Within r²SCAN+rVV10, the ligand transfer F* + SiF2Cl2 → Cl* + SiF3Cl, which hands Cl to a top Hf atom (originally bonded to 5 F and 3 O) on m-HfO₂(-111) fluorinated to 18.3 F per nm² (1.31 nm² cell) (remark: the starting site has a lower form; the surface is metastable, as it has a lower form) is found to have a q_Bader(Hf, reacting atom) at the TS of 2.81 e, a q_Bader(F, reacting atom) at the TS of -0.83 e, a q_Bader(Si, reacting atom) at the TS of 3.26 e and a q_Bader(Cl, reacting atom) at the TS of -0.67 e. The reaction N-H* + Ge(OMe)4 → N-Ge(OMe)3* + MeOH (first ligand exchange) on (0001) face of β-Si₃N₄ bearing 6.0 NH₂ and 6.0 NH per 100 Å² (1.50 nm² cell) was studied in HSE06-D3(BJ)//r²SCAN+rVV10 with a ωB97M-V cluster correction (remark: r2SCAN+rVV10 missed its lab check on barriers), where its ΔE‡ relative to the adsorbed reactants equals 0.74 eV, its energy of the transition state with respect to the infinitely separated reactants equals -0.08 eV, its ΔE‡_rev (adsorbed products → TS) equals 0.69 eV and its largest energy rise from any state to any later state along the reaction coordinate, including product desorption equals 0.74 eV. the reaction Al(acac)Cl2* → AlCl2* + acac* on Al/Cu-terminated θ-CuAl2(101) (acac: acetylacetonate) was studied in optB88-vdW//rev-vdW-DF2 (remark: the same calculation in rev-vdW-DF2 missed its lab check; DFT didn't follow the whole path; the top lies below the separated reactants or products), where its activation energy (Ea) relative to the adsorbed reactant state equals 0.41 eV and its ETS relative to the gas-phase reactant equals -0.85 eV. The Mg–Be complex (Mg_B–Be_B) in zinc-blende BN (charge -1, spin 1/2, about Cs symmetry, nucleus: B with 4 N at 1.53 to 1.57 Å, 2.75 Å from the atom with the most spin, mean of 2 alike) was studied in HSE06 (remark: in a test radical the isotropic part was over 25% off the all-electron value), where its boron-11 hyperfine tensor eigenvalue closest to zero equals -3.84 MHz, its boron-11 HFC principal value (second largest in magnitude) equals -5.63 MHz, its ¹¹B hyperfine tensor eigenvalue of largest magnitude equals -6.87 MHz and its core-polarization correction to the ¹¹B Fermi-contact hyperfine coupling equals 0.60 MHz. the saddle point for the gas-phase SiCl(CH₃)₃ + HBr → SiBr(CH₃)₃ + HCl protonolysis reaction (singlet path) was studied in ωB97X-D3(BJ), where its H-Cl distance (forming bond) equals 1.41 Å and its Mayer bond index for the forming H-Cl bond equals 0.65. a single W adatom on a free-standing WSe₂ (2H) monolayer at 2% biaxial compression was studied in r²SCAN+rVV10 (remark: the same atoms are lower as another defect; such values missed their lab check), where its (+1/0) donor level above the valence band equals 0.30 eV, its (+1/0) donor level below the conduction band equals 1.46 eV, its vacuum-referenced (+1/0) charge transition level equals -4.96 eV, its (0/-1) acceptor level above the valence band equals 1.98 eV, its (0/-1) acceptor level below the conduction band equals -0.21 eV and its vacuum-referenced (0/-1) charge transition level equals -3.29 eV. The band of the wag of NH2 bonded to two Ru (one mode per cell) at the reacting site before the step NH2* → NH* + H* (earlier: NH2 is adsorbed alone) on pristine Ru(0001) (1.0 nm² cell) was studied in r²SCAN+rVV10 (remark: such values missed their lab check in r2SCAN+rVV10), where its harmonic frequency equals 702 cm⁻¹ and its harmonic frequency of the deuterated isotopologue (D replacing H) equals 543 cm⁻¹. Within r2SCAN, an O atom (bonded to 3 Ga; 3.64 Å from the defect) at an O vacancy with one H 4.1 Å away (charge +1; as H on metal; the missing O was bonded to 3 Ga; the metals nearest to the vacant site are Ga at 2.2 Å, Ga at 2.6 Å, Ga at 2.9 Å, Ga at 3.1 Å and Ga at 3.1 Å) in a-In-Ga-O (cation ratio In:Ga = 1:5) (remark: not checked against measurements; a learned potential made the glass; without the cell's charged background, about 0.2 eV higher per unit of positive charge; with the core hole its sign may differ) is found to have an initial-state O 1s core-level binding energy shift relative to the O average in the defect-free film of 0.54 eV and an O 1s binding energy shift in the initial-state approximation, relative to the same atom without the defect of 0.02 eV.